According to LDA, LuNi5 [P6/mmm] (+3% [0001] uniaxial strain) has a N(E) within ~0.2 eV of E_F of 1.212 states/eV per atom, a spin polarization near E_F of -11.97 % and a maximum local spin moment of 0.215 Bohr magnetons.
At the WC level, GaHfMnPd [F-43m] shows a N(E) within ~0.2 eV of E_F of 0.402 states/eV per atom and an average v_F of 1.883 10⁵ m/s.
According to LDA (VWN), Hf3In3IrPd [P-6] has a N(E) within ~0.2 eV of E_F of 0.410 states/eV per atom.
According to HSE06, SiTa2 [I4/mcm] (uniaxial [110] strain of +2.4%, laterally clamped) has a N(E) within ~0.2 eV of E_F of 0.391 states/eV per atom.
At the r²SCAN level, Al2Co3NiPtTi3 [Cm] shows a N(E) within ~0.2 eV of E_F of 0.600 states/eV per atom, a spin polarization near E_F of 18.06 % and a maximum local spin moment of 1.516 Bohr magnetons.
At the LDA level, Cu3FeHf4 [P4/mmm] shows a N(E) within ~0.2 eV of E_F of 1.106 states/eV per atom, a spin polarization near E_F of 4.95 % and a maximum local spin moment of 0.585 Bohr magnetons.
According to LDA, AlNiTaW [F-43m] has a N(E) within ~0.2 eV of E_F of 0.668 states/eV per atom and an average v_F of 2.130 10⁵ m/s.
At the r²SCAN level, Ge4IrPd3 [Pm] shows a N(E) within ~0.2 eV of E_F of 0.246 states/eV per atom.
At the r²SCAN level, AlCo5 [P-62m] ((0001) plane strained biaxially by -2%) shows a N(E) within ~0.2 eV of E_F of 0.682 states/eV per atom, a spin polarization near E_F of -56.73 % and a maximum local spin moment of 1.801 Bohr magnetons.
According to r²SCAN, C2Sn2TiZr3 [P3m1] (+3.6% [11-20] uniaxial strain) has a N(E) within ~0.2 eV of E_F of 0.410 states/eV per atom, an energy relative to the unstrained structure of 13.12 meV/atom and a σ (uniaxial, tension positive) of 6.768 GPa.
At the r2SCAN+SOC level, BiNbTi2Zr4 [Amm2] shows a N(E) within ~0.2 eV of E_F of 1.043 states/eV per atom.
According to GGA-PBEsol, Al6Co2Nb [Fmmm] has a N(E) within ~0.2 eV of E_F of 0.709 states/eV per atom.
At the OFR2 level, BaLaMn2S5 [P4/mmm] (+1.5% equibiaxial strain in (001), other strain components zero) shows a N(E) within ~0.2 eV of E_F of 0.194 states/eV per atom, a spin polarization near E_F of 60.62 % and a maximum local spin moment of 3.949 Bohr magnetons.
At the MS2 level, BiO6Pb2Ta [P4/mmm] (under an applied pressure of 2 GPa) shows a N(E) within ~0.2 eV of E_F of 0.189 states/eV per atom.
At the HSE06 level, GeInNbTa [P-3m1] (remark: doubtful: it relaxed to a cell whose proportions differ from the given one's by over 8%) shows a N(E) within ~0.2 eV of E_F of 0.555 states/eV per atom, a polycrystalline shear modulus in the Voigt-Reuss-Hill approximation of 36.11 GPa, a VRH-averaged elastic modulus E of 98.58 GPa, an elastic constant C11 of 146.9 GPa, an elastic constant C12 of 98.24 GPa and an elastic constant C13 of 138.6 GPa.
At the GGA-PBEsol level, InMnOSe [P4/nmm] shows a N(E) within ~0.2 eV of E_F of 0.540 states/eV per atom, a spin polarization near E_F of 41.62 % and a maximum local spin moment of 3.531 Bohr magnetons.